optB88-vdW predicts that silica in P6$_2$22 (+2% biaxial strain in the (0001) plane) (remark: doubtful) has a directionally averaged hole effective mass (harmonic mean) of 2.551 m_e. vdW-DF-cx predicts that WSSe in Cm (+3% uniaxial strain along [010]) has a directionally averaged hole effective mass (harmonic mean) of 0.697 m_e, a strain energy of 10.55 meV per atom and a uniaxial stress (tension positive) of 5.641 GPa. PBEsol gives a two-dimensional crystal of bismuth sulfobromide (-1.5% biaxial strain in its plane) (remark: doubtful) a directionally averaged hole effective mass (harmonic mean) of 0.746 m_e. PBEsol predicts that Sr3Zr2TiO9 in Cmmm (+1.5% shear strain between [010] and [100]) has a directionally averaged hole effective mass (harmonic mean) of 1.385 m_e, a strain energy of 0.790 meV per atom and a shear component of the stress tensor of 1.419 GPa. PBEsol gives lithium niobite in P6$_3$/mmc (-3.6% uniaxial strain along [0001]) a directionally averaged hole effective mass (harmonic mean) of 0.561 m_e, a strain energy of 10.21 meV per atom and a uniaxial stress (tension positive) of -9.603 GPa. PBEsol predicts that hafnia in P4$_2$/nmc (at 8 GPa) has a directionally averaged hole effective mass (harmonic mean) of 1.008 m_e. r²SCAN predicts that ordered Sb$_2$Se$_{0.5}$S$_{2.5}$ in P2$_1$/m has a directionally averaged hole effective mass (harmonic mean) of 1.044 m_e. PBEsol predicts that WGePbO6 in P2 (remark: doubtful) has a directionally averaged hole effective mass (harmonic mean) of 2.905 m_e. PBE gives LaLuTa$_2$O$_8$ in C2 (-1.2% biaxial strain in the (100) plane) a directionally averaged hole effective mass (harmonic mean) of 2.680 m_e. PBEsol predicts that gallium phosphide (-1% uniaxial strain along [110]) has a directionally averaged hole effective mass (harmonic mean) of 0.224 m_e, a strain energy of 0.883 meV per atom and a uniaxial stress (tension positive) of -1.409 GPa. As measured, unstrained GaP (F-43m) has a hole mass of 0.5 m_e (mean value). r²SCAN gives MnTiO$_2$Br$_2$ in Pmm2 (remark: doubtful: the gap is so narrow that the bands may be inverted) a directionally averaged hole effective mass (harmonic mean) of 1.047 m_e. PBE gives Pb$_3$ZrTi$_2$O$_9$ in Pm (-1.5% uniaxial strain along [010]) (remark: doubtful) a directionally averaged hole effective mass (harmonic mean) of 0.524 m_e.